DFT results

Task: estimate the r2SCAN+rVV10 result for the tetragonal (P42/nmc) phase of Hf0.5Zr0.5O2 doped with Ba on 3.12% of cation sites, with 1.56% of the O sites vacant for charge compensation (clamped to the polar phase's (001) plane at +2% biaxial strain, in its own lowest orientation, one quasi-random Zr16Hf15BaO63 cell) (remark: the tetragonal cell is distorted, and is tetragonal only on average).
Answer: volume per cation 35.13 Å^3 and mean of the two in-plane normal stresses (positive in tension) 6.2 GPa

Q: What does B3LYP-D4/C-PCM give for the first intermediate in the aqueous cleavage of the Si-O bond of SiF3-OSi(OH)3 (a cluster model of SiO2) by NH2OH (by its O) (3 further explicit waters, etchant at 1 mol/L, associative path; at this point: adduct)?
A: The Si-O bond distance (bond to the leaving group) is 1.641 Å.

Task: estimate the HSE06-D3(BJ)//r2SCAN+rVV10 result for the reaction Ru(PhEt)(Et-chd·H)* + H2 → Ru(Et-chd·H)(H2)* + PhEt on amorphous SiO2 (4.1 OH/nm²) after the reaction O-H* + Ru(PhEt)(Et-chd) → O-Ru(PhEt)(Et-chd·H)* (1.45 nm² cell) (remark: not checked against measurements; a lower path may exist; from a constrained structure, not a true saddle; one patch of a glass that a learned potential made; the precursor's own reaction is doubtful; the slab has a lower form).
Answer: ETS − EIS, with the adsorbed state as initial state (IS) 1.80 eV and ETS − E(separated reactants) 1.71 eV

Q: What does PBEsol ΔSCF on r2SCAN+rVV10 geometries give for a Cl atom (bonded to 3 Mo of the surface; one of 2 alike) of reacted SiCl2 (split into Si (on Mo) and 2 × Cl (on Mo)) on bare Mo(110) surface (coverage 0.89 per nm²) (remark: its lab check passed, but had no case like this; other products may be lower)?
A: The chlorine 2p3/2 electron binding energy below the Fermi level after calibration against a single experimental peak is 199.39 eV.

Q: What does r2SCAN+rVV10 give for single hafnium atom on free-standing graphene with a divacancy whose 4 rim atoms alternate N, O, N, ... (at its deepest site)?
A: The atom–sheet distance, measured from the sheet's mid-plane is 0.27 Å, the Bader charge of Hf is 2.30 e, the Hirshfeld spin population of Hf, N↑ − N↓ is 0.00 μB, the net magnetic moment (spin) is 0 μB, the nearest-neighbour Hf–O distance is 1.95 Å and the nearest-neighbour Hf–N distance is 2.08 Å.

Q: What does LAK on r2SCAN geometries give for an O atom (bonded to 2 In and 2 Ga; 3.44 Å from the defect) at interstitial H (charge +1; as a hydroxyl; nearest metals In at 2.6 Å, Ga at 2.8 Å, In at 2.8 Å, Ga at 3.0 Å and Ga at 3.0 Å) in a-InGaO (In:Ga = 1:1) (remark: such values missed their lab check; a learned potential made the glass)?
A: The ¹⁷O quadrupolar coupling constant C_Q is 3.90 MHz.

Q: What does scalar-relativistic PBE0 give for a pair of neutral Mg and Ru atoms in vacuum (lowest electronic state found, relative to the separate atoms) (remark: not checked against measurements)?
A: The energy relative to the separated atoms at R = 1.8 Å is 2.419 eV, the energy relative to the separated atoms at R = 2 Å is 0.543 eV, the energy relative to the separated atoms at R = 2.2 Å is -0.207 eV and the energy relative to the separated atoms at R = 2.4 Å is -0.618 eV.

Task: estimate the CCSD(T)//ωB97X-D3(BJ) result for the vapor-phase elimination of atomic Br from CCl2Br2 to give CCl2Br (remark: not checked against measurements).
Answer: energy required to break the bond at T = 0 K 2.26 eV

Task: estimate the r2SCAN+rVV10//rev-vdW-DF2 result for F adatom overlayer on Hf/N-terminated HfN(100) (1.03 nm² cell) (remark: not checked against measurements; the surface itself rearranges; the program warned about an electronic state).
Answer: average formation energy per adsorbed species at 13.6 per square nanometre, relative to F2 in the gas phase -4.97 eV and average formation energy per adsorbed species at 15.6 per square nanometre, relative to F2 in the gas phase -4.89 eV

Task: estimate the ωB97X-D3(BJ) result for gaseous Pd(OH)2⁺ (quartet, cation of: dihydroxopalladium).
Answer: Hirshfeld charge q(Pd) 0.89 e, Hirshfeld group charge of each hydroxido ligand 0.06 e, Hirshfeld Nα − Nβ for the Pd atom 1.50 and Hirshfeld spin density on each hydroxide ligand 0.75

Q: What does HSE06 on r2SCAN geometries give for MgO [Fm-3m] (in shear on (001) along [110], other stresses relaxed) (remark: the same calculation in r2SCAN missed its lab check)?
A: The τ_ideal (est. at r2SCAN γ_peak) is 25.0 GPa.

Task: estimate the r2SCAN meta-GGA result for Ca on the Al site (Ca_Al) in w-AlN (charge -1, atom: N with 3 Al at 1.82 to 1.83 Å and 1 Ca at 2.19 Å, 2.2 Å from the defect).
Answer: QTAIM atomic charge of N in the ground state -2.31 e and change in N Bader charge relative to the perfect crystal 0.09 e

Q: What does r2SCAN meta-GGA give for a free-standing 1.29 nm thick (100) film of NiAl [Pm-3m] (9 atomic layers, both faces Al-terminated, with 6.1 N atoms/nm² adsorbed in an ordered layer on the top face, 300 K, current along [011]) (remark: not checked against measurements)?
A: The ballistic-limit G/W is 14.5 G₀/nm, the ballistic conductance per unit cross-sectional area is 0.874 ×10¹⁵ S/m², the ballistic conductance per unit area normalised by its bulk value is 0.850, the (σ/τ)/(σ/τ)_bulk at equal constant τ is 0.728 and the ballistic conductance normalised by that of the bare film for the same transport direction is 0.924.

Q: What does HISS give for Rh in an interstitial position (Rh_i) in alpha-Al2O3 [R-3c, no. 167] (net spin 0 μB at charge -1 and 1 μB at charge -2) (remark: the same atoms are lower as another defect)?
A: The mass-weighted lattice relaxation ΔQ between the -1 and -2 charge states is 3.91 amu^½ Å and the largest single-atom relaxation between charge states -1 and -2 is 0.31 Å.

Task: estimate the LAK on r2SCAN geometries result for an O atom (bonded to 1 In and 3 Zn at 1.90 to 2.24 Å) in amorphous mixed oxide of indium, gallium and zinc in the atomic proportions 1:1:2 (defect-free, quenched sample 4) (remark: such values missed their lab check; a learned potential made the glass).
Answer: ¹⁷O quadrupolar coupling constant C_Q 2.99 MHz

Q: What does r2SCAN on r2SCAN+rVV10 geometries give for a freestanding GaN thin film with (0001) orientation and 10 cation layers derived from the wurtzite structure (P63mc) (2×2 cell, with 3 × (OH⁻ added on the positive face and H⁺ added on the negative face) per 35 Å² cell) (remark: not checked against measurements)?
A: The surface energy σ (mean of both faces, relative to the crystal and free H2O at 0 K) is 0.20 J m-2, the total energy referenced to the bulk P63mc wurtzite crystal and isolated H2O molecules (T = 0 K) is 22.1 meV per cation and the total-energy change per pair of compensating surface charges, relative to the bare film, with H2O consumed (negative if favored) is -4.613 eV.

Task: estimate the B3LYP-D4/C-PCM result for the aqueous oxidation of the Si-C bond of Si(OH)3-CH2SiH3 (a cluster model of SiC or SiCO) by H2O2 (3 further explicit waters, etchant at 1 mol/L, multistep oxidation) (remark: this method missed its lab check).
Answer: free energy difference at 25 °C between the two points that fix the ωB97M-V barrier (upper minus lower) 154.7 kJ/mol

Q: What does ωB97X-V give for the pre-reactive complex of WOF4 and BH3 in their gas-phase addition to form WH(BH2O)F4 (singlet)?
A: The B–H separation for the bond that undergoes scission in the reaction is 1.41 Å, the B-H Mayer bond order (bond broken by the reaction) is 0.43, the tungsten–hydrogen distance for the bond that the reaction forms is 1.85 Å, the MBO of the W–H bond that forms in the reaction is 0.52, the boron–oxygen distance for the bond that the reaction forms is 3.89 Å and the MBO of the B–O bond that forms in the reaction is 0.00.

Task: estimate the RPBE result for cubic CoSi2 (cobalt silicide) [Fm-3m, no. 225] (fluorite-type structure, under a constant hydrostatic pressure of 8 GPa).
Answer: lattice parameter a 5.310 Å
When CoSi2 (CaF2 structure, Fm-3m) at ambient pressure is measured, a = 5.356 Å (298 K).

Q: What does HSE06 hybrid DFT give for oxygen vacancy (V_O) in amorphous indium gallium zinc oxide with In:Ga:Zn = 3:1:2 (remark: a learned potential made the glass; not checked against measurements; the RPA puts such levels lower in energy; some of its traps are shallow in r2SCAN, and may ionise in a larger cell)?
A: The std. dev. over samples of the +2/0 transition energy level, most stable site for each charge is 0.17 eV.

Q: What does TASK on r2SCAN geometries give for Si (Fd-3m) doped with 1.56 at.% substitutional As (7.7×10²⁰ cm⁻³) (periodic array of neutral dopants, at the undoped r2SCAN lattice, no spin-orbit coupling) (remark: not checked against measurements)?
A: The Fermi energy EF above the conduction-band minimum (CBM) is 0.231 eV.

Q: What does r2SCAN+rVV10 give for the reaction Y-O + H2O → Y-OH + H-O of one molecule with one Y-O bond in amorphous-phase Y2O3 (at one 2.18 Å bond picked as typical, with the attacked Y bonded to 6 O, and the leaving O to 5 Y at angles of 85°, 103°, 118° and 150° to the bond) (remark: this method missed its lab check on reaction energies; a learned potential made the glass; other bonds change too; the search is unsure in glasses with a metal; the molecule falls apart with no barrier; the attacked bond doesn't fully break)?
A: The Gibbs free energy of reaction at 25 °C with each gas at 1 bar is -0.90 eV, the Gibbs free energy of reaction at 400 °C with each gas at 1 bar is -0.24 eV and the Gibbs free energy of reaction at 900 °C with each gas at 1 bar is 0.60 eV.

Task: estimate the HSE06-D3//r2SCAN+rVV10 result for MoO2Cl2 adsorbed on Si(100)-(2×1), with one F on each dimer atom (coverage 0.85 per nm², intact) (remark: not checked against measurements; a bond of the surface opens).
Answer: energy of adsorption, negative when adsorption is favorable -0.93 eV

Task: estimate the HSE06 hybrid DFT result for N on O's site in amorphous InGaZnO4 of low density (5.24 g/cm³) (Fermi level at the conduction band minimum, against ½N2 and ½O2) (remark: a learned potential made the glass; not checked against measurements, and a related check on crystals missed; a single hole may be bound too weakly).
Answer: standard deviation of the formation energy over sites, charge state 0 0.16 eV